1. cubic ScZr6N8 in Fm-3m, neutral N interstitial, 30-atom supercell, referenced to the pure elements: r2SCAN formation energy 3.23 eV
2. In4PAs2Sb in P-42m, neutral Sb-on-As antisite, 32-atom cell, from the pure elements: HSE06 (remark: doubtful: it includes the strain energy of another functional's geometry) formation energy 0.35 eV
3. Sc3ZrSb2 in P-4m2, neutral Zr-on-Sb antisite, 24-atom cell, from the pure elements: HSE06 (remark: doubtful: it includes the strain energy of another functional's geometry) formation energy 4.36 eV
4. tetragonal MnGa4Al in I4/mcm, neutral H at an interstitial site, 24-atom supercell, referenced to the pure elements: r2SCAN (remark: doubtful: it includes the strain energy of another functional's geometry) formation energy 0.49 eV
5. tetragonal Ti5In2Sb in I4/mmm, neutral vacant Sb site, 32-atom supercell, referenced to the pure elements: HSE06 (remark: doubtful: it includes the strain energy of another functional's geometry) formation energy 5.65 eV
6. triclinic Cs2Hg3Ge2S8 in P-1, neutral vacant Ge site, 30-atom supercell, referenced to the pure elements: MACE-MPA-0 (machine-learned potential) formation energy 2.68 eV
7. tetragonal ordered PbSe0.75Te0.25 in I4/mmm, neutral Se-on-Te antisite, 32-atom supercell, referenced to the pure elements: mBEEF (remark: doubtful: it includes the strain energy of another functional's geometry) formation energy -0.36 eV
8. monoclinic Ti3VC2N2 in Cm, neutral B at an interstitial site, 32-atom supercell, referenced to the pure elements: PET-MAD-S 1.6 (machine-learned potential) formation energy 1.97 eV
9. cubic MgNi3B in Pm-3m, neutral Ni-on-Mg antisite, 35-atom supercell, referenced to the pure elements: r2SCAN+rVV10 formation energy 1.83 eV
10. cubic NbMnCoGa in F-43m, neutral vacant Mn site, 32-atom supercell, referenced to the pure elements: PBEsol formation energy 0.05 eV
11. cubic CaAu7 in Fm-3m, neutral vacant Ca site, gold-rich, 32 atoms/cell: PBEsol (remark: doubtful) formation energy 0.41 eV
12. trigonal ordered PtSSe0.8Te0.2 in P3m1, neutral Pt-on-Se antisite (site 3 of 4), 45-atom supercell, referenced to the pure elements: r2SCAN+D3(BJ)-ATM formation energy 1.01 eV
13. monoclinic ordered In0.625Ga0.375N in Pm, neutral vacant In site (site 2 of 5), 32-atom supercell, referenced to the pure elements: PBEsol formation energy 6.22 eV
14. monoclinic Sc4In2AlN7 in C2/m, neutral vacant N site (next to 2 Al, 2 In and 2 Sc), 42-atom supercell, referenced to the pure elements: PBEsol formation energy 2.36 eV
15. trigonal Mg3Y3PtCuZn in P3, neutral Mg interstitial, 27-atom supercell, referenced to the pure elements: r2SCAN formation energy 2.17 eV
16. tetragonal Y2IrNiB2N2 in P-4m2, neutral B-on-Ni antisite, 32-atom supercell, referenced to the pure elements: LDA (remark: doubtful: it includes the strain energy of another functional's geometry) formation energy 2.23 eV
17. tetragonal HfTiZnGa in I-4m2, neutral Ti-on-Ga antisite, 32-atom supercell, referenced to the pure elements: r2SCAN+D3(BJ)+SOC formation energy 1.65 eV
18. monoclinic Ti4GaGe7 in C2, neutral Ga-on-Ge antisite (site 5 of 5), 48-atom supercell, referenced to the pure elements: AM05 (remark: doubtful: it includes the strain energy of another functional's geometry) formation energy 0.03 eV
19. monoclinic In3Ga3PAs5 in Pm, neutral vacant Ga site (site 1 of 3), 24-atom supercell, referenced to the pure elements: vdW-DF2 (remark: doubtful: it includes the strain energy of another functional's geometry) formation energy 1.89 eV
20. trigonal Zr6CoAs2 in P31m, neutral vacant Zr site (13-fold site), 27-atom supercell, referenced to the pure elements: HSE06 (remark: doubtful: it includes the strain energy of another functional's geometry) formation energy 3.30 eV
21. trigonal Au6CuInSn8 in P-3m1, neutral vacant Au site (next to 1 Au and 6 Sn), 48-atom supercell, referenced to the pure elements: PET-OMat-S (machine-learned potential) formation energy 0.62 eV
22. Hf3TiSe4Te4 in P3m1, neutral Te vacancy (site 1 of 4), 36-atom cell, from the pure elements: optB88-vdW (remark: doubtful: it includes the strain energy of another functional's geometry) formation energy 1.77 eV
23. rhombohedral Ca2YAl9 in R-3m, neutral vacant Al site (site 3 of 3), 48-atom supercell, referenced to the pure elements: PBEsol (remark: doubtful) formation energy 1.06 eV
24. Mg3Y3Ir2Zn in P31m, neutral Y vacancy, 27-atom cell, from the pure elements: LDA (remark: doubtful: it includes the strain energy of another functional's geometry) formation energy 2.23 eV
25. monoclinic La4IrPdTe2 in P2/m, neutral Pd-on-Te antisite (site 2 of 2), 32-atom supercell, referenced to the pure elements: HSE06 (remark: doubtful: it includes the strain energy of another functional's geometry) formation energy 2.57 eV
26. CsRbMg2Bi2 in P4mm, neutral Bi vacancy (site 1 of 2), 24-atom cell, from the pure elements: r2SCAN+D3(BJ)-ATM formation energy 3.45 eV
27. tetragonal YSc2AlC in P4/mmm, neutral Al interstitial, 30-atom supercell, referenced to the pure elements: PBEsol formation energy 1.01 eV
28. NbMoS2Se2 in Pm, neutral S vacancy (site 3 of 4), 24-atom cell, from the pure elements: PET-MAD-S 1.6 (machine-learned potential) (remark: doubtful: it includes the strain energy of another functional's geometry) formation energy 3.17 eV
29. hexagonal W2MoSe2Te4 in P-6m2, neutral Se-on-Te antisite (site 1 of 2), 36-atom supercell, referenced to the pure elements: PET-OMat-S (machine-learned potential) (remark: doubtful: it includes the strain energy of another functional's geometry) formation energy -0.76 eV
30. orthorhombic CaGa2Al in Pnma, neutral Ga-on-Al antisite, 32-atom supercell, referenced to the pure elements: PET-OMAD-S (machine-learned potential) formation energy -0.11 eV
31. rhombohedral InGa5P6 in R3, neutral In-on-Ga antisite (site 1 of 3), 24-atom supercell, referenced to the pure elements: HSE06 (remark: doubtful: it includes the strain energy of another functional's geometry) formation energy 0.46 eV
32. monoclinic NbTi5O12 in C2/m, neutral vacant Ti site (site 2 of 3), 36-atom supercell, referenced to the pure elements: r2SCAN formation energy 10.53 eV